Computed values

formula; system; method; remark; transition-state energy referenced to the vapour-phase reactant [eV]
(CH3)3CNH2* → (CH3)3CNH* + H* on Mo(110) already carrying 1.7 × 10¹⁴ C6H6/cm²; surface cell area 1.75 nm²; RPBE//rev-vdW-DF2; any barrier to entering the layer is left out; 1.04